First-principles data

With r2SCAN+SOC, we obtain for PtIr2Cu3 (P-6m2) (under biaxial strain of +2.25% in the (0001) plane, other dimensions fixed) an electronic density of states near the Fermi level (within about 0.2 eV) of 1.032 states/eV per atom, an E_strain of 24.32 meV/atom and a mean in-plane normal stress in the tension-positive convention of 11.89 GPa.

With HSE06, we obtain for V3Mo2 (R-3m) an electronic density of states near the Fermi level (within about 0.2 eV) of 0.555 states/eV per atom.